First-principles data

## O interstitial defect in the vicinity of the orthorhombic Hf0.5Zr0.5O2(100)/a-SiO2 interface, 0.4 Å into the orthorhombic Hf0.5Zr0.5O2 from interface 1, bonded to 1 Hf + 2 O at charge +2, bonded to 1 Hf + 1 Si + 1 Zr at charge -2
r²SCAN results
remark: one site in one model; the defect moves or rebonds away from this site; the same calculation in HSE06 missed its lab check
(0/-2) charge transition level above the VBM of orthorhombic Hf0.5Zr0.5O2: 1.25 eV